Simulation summary

1. rutile TiO2, Ru dopant on a Ti site (RuTi), charge -1, spin 1/2, about D2h symmetry, nucleus: Ti with 6 O at 1.94 to 2.01 Å, 3.57 Å from the atom with the most spin, mean of 4 alike: PBEsol on HSE06 geometries (remark: not checked against measurements) e²qQ/h of ⁴⁷Ti -16.7 MHz